DFT results

## reaction TiCpCl3* + H* → TiCl3* + CpH* on Si-terminated TiSi(210) (axes b < c < a)
RPBE//rev-vdW-DF2 results
remark: this method puts whole depositions too far uphill
reaction energy E_rxn, non-interacting separate adsorbates: 0.43 eV